Simulation summary

NdMn4Al8 (I4/mmm) | r2SCAN meta-GGA | modulus of rigidity (G) 77.7 GPa | Young's modulus 182 GPa | Poisson's ratio 0.17 | mass density 4.67 g/cc | bulk modulus (K) 92.4 GPa | universal anisotropy index (5G_V/GR + KV/KR − 6) 0.14
AuSn2As3 (Cc) | r2SCAN+rVV10 | 5d-projected local density of states at the Fermi level per eV per gold atom 0.050 | 5s-projected local density of states at the Fermi level per eV per tin atom 0.022 | 5p-projected local density of states at the Fermi level per eV per tin atom 0.026 | 4s-projected local density of states at the Fermi level per eV per arsenic atom 0.010 | 4p-projected local density of states at the Fermi level per eV per arsenic atom 0.081